formula	space group	functional	result
monoclinic MgSc2I6	#12	r2SCAN+rVV10	absolute value of the nuclear quadrupole coupling constant of scandium 6.25 MHz; max. NQR freq. (Sc) 1.23 MHz
MgZr4Zn5	P4/mmm	r2SCAN	electronic density of states at the Fermi level N(EF) 0.36 per eV per atom